An In atom (neighbours O at 2.15, 2.15, 2.28, 2.28 and 2.43 Å; nearest metal Zn at 2.98 Å; 1.89 Å from the defect) with the most spin in its sphere at an O vacancy (charge +1; the missing O was bonded to 1 In, 1 Ga and 1 Zn; nearest metals In at 1.9 Å, Zn at 2.1 Å, Ga at 2.3 Å, In at 3.0 Å and In at 3.4 Å) in InGaZnO4 in the amorphous state was studied in LAK on r2SCAN geometries (remark: not checked against measurements; a learned potential made the glass; it may ionize in a larger cell; the isotropic part lacks core polarization; this form is never the stable one in HSE06), where its Fermi contact term for ¹¹⁵In equals 3415 MHz, its smallest-magnitude eigenvalue of the In-115 hyperfine matrix equals 3360 MHz, its principal value of A(¹¹⁵In) with the second-largest magnitude equals 3365 MHz and its ¹¹⁵In HFCC (largest-magnitude principal component) equals 3522 MHz.